## ordered Mg₀.₅Zn₀.₅S [P-4m2]
r²SCAN+rVV10 results
remark: no self-trapped carrier was found
hole self-trapping energy: 0.00 eV

## BaThN2 [P63/mmc]
r²SCAN+rVV10 results
remark: no self-trapped carrier was found
hole self-trapping energy: 0.00 eV

## MgCd3Se4 [P-43m]
r²SCAN+rVV10 results
remark: no self-trapped carrier was found
hole self-trapping energy: 0.00 eV

## GaAl4Sb5 [Imm2]
DFT-r2SCAN results
remark: no self-trapped carrier was found
hole self-trapping energy: 0.00 eV